compound; symmetry; system; theory; remark; result
amorphous Si3N4 with 4.3 NH2 and 4.3 NH per nm²; -; "reaction N-H* + MoO2Cl2 → N-MoO2Cl* + HCl at a full inhibitor layer of trichloro(propyl)silane (bound by Si(nPr)Cl3 + H* → SiC3H7Cl2* + HCl; 2.6 per nm²), 1.16 nm² cell"; HSE06-D3(BJ)//r²SCAN+rVV10; "not checked against measurements; its edge-sharing tetrahedra may be unusually reactive; one patch of a glass that a learned potential made; the slab has a lower form"; energy of the separated products relative to the separated reactants 0.34 eV
[PbF(H2O)3]⁺(aq) = [PbF(OH)(H2O)2](aq) + H⁺(aq); -; -; ωB97M-V/SMD//B3LYP-D4 with 12 explicit outer waters; "this method missed its lab check; the method's mean absolute error on like measurements is 1.6 log units"; "pKa value at 25 °C 5.9; standard Gibbs free energy of reaction at 25 °C 33.5 kJ mol⁻¹"
interstitial H2 molecule in InGaZnO4 (amorphous, low density, 5.24 g/cm³); -; -; HISS; "a learned potential made the glass; not checked against measurements"; "standard deviation over void-adjacent sites of the lowest single-step barrier for H2 dissociation into a metal-bound H and a hydroxyl in charge state 0 0.23 eV; spread (1σ) over sites adjacent to voids in the lowest barrier for an elementary H2 diffusion step at charge 0 0.53 eV"
VSi2; P6222; randomly placed V vacancies, 5.8 per 100 lattice sites, or 17% of the V sites, atoms at rest, averaged over directions; LDA + Kubo-Greenwood on PBEsol geometries; "not checked against measurements; the host has few or slow carriers, so it may be off severalfold"; "residual (zero-temperature) resistivity 220 μΩ-cm; residual resistivity per unit defect concentration 38 μΩ cm per % of sites"
Al3Ti; I4/mmm; free-standing 0.64 nm thick (001) film, D022 structure, 3 atomic layers, both faces Al-terminated; r²SCAN; -; density of states at the Fermi level 0.550 states/(eV atom)
rutile (titanium dioxide); -; W_Ti, charge +1, spin 1/2, about D2h symmetry, nucleus: O with 3 Ti at 1.94 to 1.99 Å, 3.49 Å from the atom with the most spin, mean of 4 alike; HSE06; -; "isotropic ¹⁷O hyperfine constant A_iso -0.34 MHz; anisotropic part b of the ¹⁷O hyperfine interaction (A∥ = a_iso + 2b) -0.20 MHz; CQ(¹⁷O) 1.66 MHz; quadrupolar asymmetry parameter ηQ 0.87; spin density integrated over the atom's Voronoi cell 0.000 electrons; net p-electron spin within the atom's projector augmented-wave sphere -0.001 electrons"
an isolated pair of neutral Y and Tl atoms; -; lowest electronic state found; scalar-relativistic r²SCAN; -; "highest occupied one-electron energy level at an internuclear separation of 0.35 Å -3.04 eV; highest occupied one-electron energy level at an internuclear separation of 0.4 Å -2.44 eV; highest occupied one-electron energy level at an internuclear separation of 0.45 Å -2.60 eV; highest occupied one-electron energy level at an internuclear separation of 0.5 Å -3.06 eV; highest occupied one-electron energy level at an internuclear separation of 0.6 Å -3.40 eV; highest occupied one-electron energy level at an internuclear separation of 0.7 Å -3.64 eV"
w-Al0.75Sc0.25N:(Si,C) with Si substituting 2.08% of cations and C substituting 2.08% of anions; -; stress-free, one quasi-random Al35Sc12SiCN47 cell; HSE06; the same calculation in r2SCAN+rVV10 missed its lab check; "basal-plane high-frequency permittivity ε∞,11, 3 ∥ c 4.65; electronic dielectric constant along [0001] 4.87"
amorphous In-Ga-Zn-O (In:Ga:Zn = 3:1:1); -; "O atom (bonded to 2 In and 1 Zn; 2.57 Å from the defect) at interstitial H (charge -1; as H on metal; nearest metals In at 1.8 Å, Zn at 1.9 Å, Ga at 2.7 Å, In at 2.9 Å and In at 3.3 Å)"; r²SCAN; "such values missed their lab check; a learned potential made the glass; usually not the lowest form at this charge"; "nuclear quadrupole coupling constant C_Q of ¹⁷O 5.24 MHz; ηQ 0.59"
a-Al2O3 (7.2 OH/nm²); -; "MoCl5 adsorbed on a full inhibitor layer of trichloro(propyl)silane (bound by Si(nPr)Cl3 + H* → SiC3H7Cl2* + HCl; 2.7 per nm²), less one molecule per cell,, 1.11 nm² cell"; HSE06-D3(BJ)//r²SCAN+rVV10; "not checked against measurements; one patch of a glass that a learned potential made; the slab has a lower form"; molecular adsorption energy, E(surface + molecule) − E(surface) − E(molecule) -1.54 eV
amorphous SiO2 with 4.1 OH per nm²; -; "reaction O-SiCl3* + H2O → O-SiCl2(OH)* + HCl (co-reactant's ligand exchange; following O-H* + SiCl4 → O-SiCl3* + HCl; the grafted Si is bonded to one O of the surface), 1.45 nm² cell"; transition-state theory on HSE06-D3(BJ)//r²SCAN+rVV10; "r2SCAN+rVV10 missed its lab check on barriers; a higher saddle may lie on the way; one patch of a glass that a learned potential made"; "log₁₀ of the rate of crossing the barrier from the gas, per free site, in s⁻¹, at p = 1 Torr and T = 100 °C -3.4; log₁₀ of the rate of crossing the barrier from the gas, per free site, in s⁻¹, at p = 1 Torr and T = 200 °C -2.5; log₁₀ of the rate of crossing the barrier from the gas, per free site, in s⁻¹, at p = 1 Torr and T = 300 °C -2.0; log₁₀ of the rate of crossing the barrier from the gas, per free site, in s⁻¹, at p = 1 Torr and T = 400 °C -1.6; log10 of the rate constant in s⁻¹ from the adsorbed state at 100 °C 0.1; log10 of the rate constant in s⁻¹ from the adsorbed state at 200 °C 2.2"
reaction Fe(CO)4(g) + e⁻ → Fe(CO)3⁻(g) + CO(g); -; -; r²SCAN-D4//ωB97X-D3(BJ); "not checked against measurements; a ground state's spin is unsure"; thermodynamic threshold energy at 0 K -0.24 eV
wurtzite zinc oxide; -; (N_O–Sn_Zn) defect complex, charge +1, atom: Sn with 1 N at 1.97 Å and 3 O at 2.00 to 2.02 Å, part of the defect; r²SCAN; -; ground-state Bader charge of Sn 2.18 e
Hf_Mo in Mo3Si(110) (Si-terminated, site depth 0.6 Å); -; -; rev-vdW-DF2; -; "height of Hf relative to the top atomic plane of the clean surface -0.34 Å; displacement Δr of Hf from its nominal lattice site 0.23 Å; nearest-neighbor Hf–Si distance 2.67 Å; nearest-neighbor Hf–Mo distance 2.70 Å; net charge on hafnium (Bader partitioning) 1.30 e; maximum atomic displacement d_max in the host 0.12 Å"
Al,Gd-codoped t-ZrO2 (P42/nmc) with 3.12% Al and 3.12% Gd on the cation sublattice and 1.56% of O sites vacant for charge compensation; -; stress-free, one quasi-random Zr30AlGdO63 cell; HSE06; not checked against measurements; average high-frequency dielectric constant ε∞ 4.64
amorphous In-Ga-Zn-O (In:Ga:Zn = 5:1:6); -; "O vacancy (charge +1; the missing O was bonded to 1 In, 1 Ga and 2 Zn; nearest metals Zn at 1.8 Å, Zn at 1.8 Å, In at 2.6 Å, Ga at 2.9 Å and Zn at 3.5 Å)"; HSE06; "not checked against measurements; a learned potential made the glass; it may ionize in a larger cell"; Eq − ½(E_(q−1) + E_(q+1)) (> 0: charge state q never stable) 0.52 eV